BeCl2 (P-43n); r²SCAN0; theoretical direct band gap 9.14 eV; crystal density 1.70 g/cm3; energy relative to competing phases 21 meV atom⁻¹ [measured: BeCl2 (phase not stated): density = 1.9 g/cm³ (specific gravity)]
tetragonal BiOI (P4/nmm); GGA-PBE; magnetization M 0.00 μB/atom
trigonal Ag₂MnCl₆ (P3̄1m); r²SCAN+U; volume 22.2 Å3/atom
TlGdBr6 (F222); r²SCAN+rVV10; maximum local magnetic moment 6.97 μB; saturation magnetisation μ_0M_s 0.00 T; energy by which FM order is favored over the best competing order -1 meV per magnetic atom
trigonal Eu₂O₂S (P3̄m1); r2SCAN meta-GGA; shear modulus of elasticity 56 GPa; Young's modulus E 143 GPa
triclinic NaLu₂HF₆ (P1); HSE06 hybrid DFT; theoretical VBM–CBM gap 6.39 eV
tetragonal K₄Na₂Al₂H₁₁ (P4mm); HSE06 hybrid DFT; theoretical VBM–CBM gap 1.08 eV
triclinic Gd₃AuO₆ (P1̄); GGA-PBE; theoretical direct band gap 1.83 eV